Calculated properties

gaseous XeF3, name: xenon trifluoride by ωB97X-D3(BJ) -> zero-point vibrational energy (ZPVE) 0.117 eV
gaseous Ir(CNMe)⁻, singlet, anion of: (methyl isocyanide)iridium by ωB97X-D3(BJ) -> zero-point vibrational energy (ZPVE) 1.273 eV, lowest harmonic frequency 59 cm-1, max. harmonic vib. freq. 3066 cm-1
gaseous BCl(NEt2), name: chloro(diethylamido)boron by ωB97X-D3(BJ) -> zero-point vibrational energy (ZPVE) 3.954 eV
gaseous F3NO⁺, doublet, in loosely held pieces, cation of: trifluoramine oxide by ωB97X-D3(BJ) -> zero-point vibrational energy (ZPVE) 0.398 eV, lowest harmonic frequency 60 cm-1, max. harmonic vib. freq. 1991 cm-1
gaseous MoO2F2⁺, doublet, cation of: difluorodioxomolybdenum by ωB97X-D3(BJ) -> zero-point vibrational energy (ZPVE) 0.278 eV, lowest harmonic frequency 194 cm-1, max. harmonic vib. freq. 1063 cm-1
gaseous PtCl2(CO)⁺, doublet, cation of: carbonyldichloroplatinum by ωB97X-D3(BJ) -> zero-point vibrational energy (ZPVE) 0.303 eV, lowest harmonic frequency 77 cm-1, max. harmonic vib. freq. 2342 cm-1
gaseous SiCpMe2⁻, singlet, anion of: (cyclopentadienyl)dimethylsilicon by ωB97X-D3(BJ) -> zero-point vibrational energy (ZPVE) 4.243 eV
gaseous FeMe⁻, quintet, anion of: methyliron by ωB97X-D3(BJ) -> zero-point vibrational energy (ZPVE) 0.894 eV, lowest harmonic frequency 434 cm-1, max. harmonic vib. freq. 3057 cm-1
gaseous BiI⁺, doublet, cation of: bismuth monoiodide by ωB97X-D3(BJ) -> zero-point vibrational energy (ZPVE) 0.015 eV, vibrational wavenumber in the harmonic approximation 240 cm-1
gaseous Al(OEt), name: ethoxoaluminium by ωB97X-D3(BJ) -> zero-point vibrational energy (ZPVE) 1.919 eV
gaseous CHF2Br, name: bromodifluoromethane by ωB97X-D3(BJ) -> zero-point vibrational energy (ZPVE) 0.627 eV, lowest harmonic frequency 318 cm-1, max. harmonic vib. freq. 3163 cm-1
gaseous SnMe(OH)⁻, doublet, anion of: hydroxo(methyl)tin by ωB97X-D3(BJ) -> zero-point vibrational energy (ZPVE) 1.273 eV, lowest harmonic frequency 115 cm-1, max. harmonic vib. freq. 3883 cm-1
gaseous SiCl3(NH2)⁻, doublet, anion of: aminotrichlorosilane by ωB97X-D3(BJ) -> zero-point vibrational energy (ZPVE) 0.833 eV, lowest harmonic frequency 103 cm-1, max. harmonic vib. freq. 3715 cm-1
gaseous RhF(OH)⁺, triplet, cation of: fluoro(hydroxo)rhodium by ωB97X-D3(BJ) -> zero-point vibrational energy (ZPVE) 0.392 eV
gaseous Hf(OMe)3(SMe)⁻, doublet, anion of: (methanethiolato)trimethoxohafnium by ωB97X-D3(BJ) (remark: the ion is at best metastable) -> zero-point vibrational energy (ZPVE) 4.409 eV
gaseous Zr(SMe)4, name: tetrakis(methanethiolato)zirconium by ωB97X-D3(BJ) -> zero-point vibrational energy (ZPVE) 4.277 eV
gaseous Sc(NH2)3⁺, doublet, cation of: triamidoscandium by ωB97X-D3(BJ) -> zero-point vibrational energy (ZPVE) 2.006 eV
gaseous SnH3(NH2), name: amidotrihydridotin by ωB97X-D3(BJ) -> zero-point vibrational energy (ZPVE) 1.246 eV, lowest harmonic frequency 128 cm-1, max. harmonic vib. freq. 3649 cm-1
gaseous Sc(MeCp)2⁺, singlet, cation of: bis(methylcyclopentadienyl)scandium by ωB97X-D3(BJ) -> zero-point vibrational energy (ZPVE) 6.153 eV
gaseous SnBrI3⁻, doublet, anion of: bromotriiodotin by ωB97X-D3(BJ) -> zero-point vibrational energy (ZPVE) 0.055 eV, lowest harmonic frequency 7 cm-1, max. harmonic vib. freq. 231 cm-1
gaseous GeCl2Br, name: bromodichlorogermyl radical by ωB97X-D3(BJ) -> zero-point vibrational energy (ZPVE) 0.097 eV
gaseous C2F3Cl⁺, doublet, cation of: chlorotrifluoroethylene by ωB97X-D3(BJ) -> zero-point vibrational energy (ZPVE) 0.576 eV, lowest harmonic frequency 122 cm-1, max. harmonic vib. freq. 1675 cm-1
gaseous GaMe(NHMe)⁺, singlet, cation of: methyl(methylamido)gallium by ωB97X-D3(BJ) -> zero-point vibrational energy (ZPVE) 2.476 eV
gaseous SnH2(NMe2)2⁺, doublet, cation of: bis(dimethylamido)dihydridotin by ωB97X-D3(BJ) -> zero-point vibrational energy (ZPVE) 4.820 eV
gaseous TiCl4(NCMe), name: (acetonitrile)tetrachlorotitanium by ωB97X-D3(BJ) -> zero-point vibrational energy (ZPVE) 1.452 eV
gaseous Si(iPr)F2⁻, singlet, anion of: difluoro(isopropyl)silicon by ωB97X-D3(BJ) -> zero-point vibrational energy (ZPVE) 2.661 eV
gaseous InMe2(OMe)⁻, doublet, anion of: methoxodimethylindium by ωB97X-D3(BJ) -> zero-point vibrational energy (ZPVE) 2.976 eV
gaseous NbMe⁺, quartet, cation of: methylniobium by ωB97X-D3(BJ) -> zero-point vibrational energy (ZPVE) 0.877 eV, lowest harmonic frequency 232 cm-1, max. harmonic vib. freq. 3188 cm-1
gaseous Ir(MeCp)(CO)⁺, doublet, cation of: carbonyl(methylcyclopentadienyl)iridium by ωB97X-D3(BJ) -> zero-point vibrational energy (ZPVE) 3.299 eV
gaseous GaOF⁻, doublet, anion of: fluorooxogallium by ωB97X-D3(BJ) -> zero-point vibrational energy (ZPVE) 0.090 eV
gaseous Al(GeH3)Cl2⁻, doublet, anion of: dichloro(germyl)aluminium by ωB97X-D3(BJ) -> zero-point vibrational energy (ZPVE) 0.692 eV, lowest harmonic frequency 74 cm-1, max. harmonic vib. freq. 2061 cm-1
gaseous IrF(CO)2⁺, doublet, cation of: dicarbonylfluoroiridium by ωB97X-D3(BJ) -> zero-point vibrational energy (ZPVE) 0.524 eV, lowest harmonic frequency 71 cm-1, max. harmonic vib. freq. 2311 cm-1